Crystal  Symmetry  Case  Functional  Remark  Result
Hf3Zr3PtSb2  No. 189  -  LDA  -  density of states within about 0.2 eV of the Fermi energy 0.647 states/eV per atom
Sc2GeO5  No. 15  +2% strain applied along the [010] axis  SG4  doubtful  hole eff. mass (directional harmonic avg.) 2.659 m0